{"formula": "HO2⁻-induced Ga–N scission in Ga(OH)2(H2O)-NHGa(OH)2(H2O) (a cluster mimicking GaN) in aqueous medium via a pathway that preserves the reagent's O–O bond", "case": "3 further explicit waters, etchant at 1 mol/L, a path on which the metal first binds the new group", "xc": "ωB97M-V/SMD//B3LYP-D4", "remark": "this method missed its lab check; includes the metal's uptake of water; the metal may hold too few waters; forms with a further bridge, which can be much lower, were left out", "ΔG(INT) relative to isolated reactants (bond unbroken, new metal-bound group other than H₂O, T = 25 °C) [kJ/mol]": -52.5}
{"formula": "monoclinic O2Zr", "sg": "P2_1/c, no. 14", "case": "C at the O position complexed with Mg at the Zr position, charge -1, spin 1/2, on the O site with 3 Zr at a mean 2.09 Å, about C1 symmetry, nucleus: Zr with 6 O at 2.05 to 2.29 Å and 1 C at 2.61 Å, 2.61 Å from the atom with the most spin", "xc": "hybrid DFT (HSE06)", "remark": "this charge is never the stable one", "site spin magnetisation (Voronoi-cell integration) [electrons]": 0.095, "s contribution to the site's PAW-sphere spin magnetisation [electrons]": 0.014, "p-orbital spin population in the atom's PAW sphere [electrons]": 0.005, "d-orbital spin population in the atom's PAW sphere [electrons]": 0.051, "f-electron spin density integrated over the atomic PAW sphere [electrons]": 0.001}
{"formula": "the reactant complex of the gas-phase protolysis SiF3OH + H2O → SiF2(OH)2 + HF", "case": "singlet", "xc": "ωB97M-V//ωB97X-D3(BJ)", "remark": "not checked against measurements", "enthalpy at 298 K with respect to the infinitely separated reactants [kJ/mol]": -29.1}
{"formula": "baddeleyite-type HfO2", "case": "O vacancy complexed with H in an interstitial position, on the O site with 4 Hf neighbours at a mean 2.20 Å, net spin 1 μB at charge 0 and 0 μB at charge -1, in a metastable form at charge 0", "xc": "DD-r²SCAN", "remark": "one charge is never the lowest (negative U); one vibration describes it poorly; such barriers missed their lab check, and real ones can be far lower", "classical activation energy for electron capture at charge 0, from the CC diagram [eV]": 0.00, "Marcus activation energy for electron capture by the defect in charge state 0 [eV]": 0.01}